Computed values

1. tetragonal Ag1 Mg1 in #123, gold replacing silver, under +1.5% of biaxial strain in the (001) plane, 1 in 16: DFT (PBE) mean density of states in a window of roughly ±0.4 eV centred on EF 0.320 states/eV per atom
2. MoFe2B4 in Immm, (001) surface, 6.3 Å film: DFT (r2SCAN) mean density of states in a window of roughly ±0.2 eV centred on EF 0.328 states/eV per atom, degree of spin polarisation around EF -29.82 %, maximum atom-resolved spin moment 2.130 μB
3. bromellite (beryllium oxide), (10-10) surface plane, 9.3 Å film: PBE0@PBE theoretical lowest direct bandgap 8.079 eV; vs lab value: bulk BeO (P63mc): band gap 10.5 eV (300 K, average over anisotropy)
4. cubic rubidium sulfide: DFT (r2SCAN) theoretical lowest direct bandgap 2.731 eV